DFT results

Ta2ZrN3 in P-62m, no. 189 | PET-OMAD-S (machine-learned potential) | formation enthalpy -1.44 eV atom⁻¹
Lu2YSc3O9 in P3m1, -1.5% biaxial strain in the (0001) plane | r²SCAN | m_e* 1.32 m_0
luzonite Ga0.75Al0.25As, +1.2% biaxial strain in the (001) plane | PET-OMAD-S (machine-learned potential) | strain-induced change in total energy 1.990 meV atom⁻¹ | average of the two in-plane principal stresses (tension taken as positive) 1.148 GPa
SbAlP2 in R3m, no. 160 | r²SCAN (remark: doubtful: it includes the strain energy of another functional's geometry) | formation enthalpy -0.12 eV atom⁻¹
ordered Ta0.5Nb0.5N in Imm2, no. 44, +1.6% biaxial strain in the (001) plane | PET-OMat-S (machine-learned potential) | V/N 11.3 Å³/atom
Ta2NbPS10 in Pmm2, no. 25, at 0.5 GPa | r²SCAN (remark: doubtful: the cell's symmetry or starting geometry may have kept it from a lower structure) | electronic density of states near the Fermi level (within about 0.4 eV) 0.425 states/eV per atom
LiNiGe2O6 in C222, no. 21 | r²SCAN | maximum site-projected spin moment 1.990 μB
Cs2HgSe in Fm-3m, no. 225 | HSE | calculated band gap 2.28 eV